Calculated properties

Q: What does HSE06 ΔSCF on r²SCAN geometries give for an O atom (neighbours Ga at 1.81 Å (which has 4 O), Zn at 1.94 Å (5 O), Zn at 1.99 Å (3 O); 2.85 Å from the defect) at an O vacancy (charge 0; the missing O was bonded to 1 In, 1 Ga and 1 Zn; nearest metals In at 1.7 Å, Zn at 2.0 Å, Ga at 2.1 Å, Zn at 2.8 Å and Ga at 3.1 Å) in amorphous InGaZnO4 (cooled at 3 K/ps) (remark: not checked against measurements; a learned potential made the glass; it may ionize in a larger cell)?
A: The oxygen 1s core-level binding energy minus its mean value in the film without defects is -0.65 eV.